HSE06 run on Nb2HfO6 [P4_2/mnm, No. 136], (001) face, 4.5 Å film finished: calculated bandgap energy = 2.99 eV